Simulation summary

compound; symmetry; case; functional; remark; result
monoclinic HfO2; P21/c; nearest-neighbor Cu_i–Lu_Hf pair, charge -1, spin 1/2, about C1 symmetry, nucleus: Lu with 7 O at 2.20 to 2.31 Å and 1 Cu at 2.64 Å, part of the defect, 2.64 Å from the atom with the most spin; DD-PBE0 on HSE06 geometries; this charge is never the stable one; spin-up minus spin-down electron count in the atom's Voronoi cell 0.001 electrons
4H-SiC; -; nearest-neighbor Ge_Si–F_C pair, 4H polytype, charge 0, spin 1/2, on the hexagonal site of Si and the quasi-cubic site of C, about C1 symmetry, nucleus: Si with 3 C at 1.83 to 1.85 Å and 1 Si at 2.65 Å, with the most spin; HSE06; -; "spin-up minus spin-down electron count in the atom's Voronoi cell 0.369 electrons; Ns↑ − Ns↓ in the atom's PAW sphere 0.016 electrons; l = 1 component of the spin population in the atom's PAW sphere 0.159 electrons; d-orbital spin population in the atom's PAW sphere 0.011 electrons"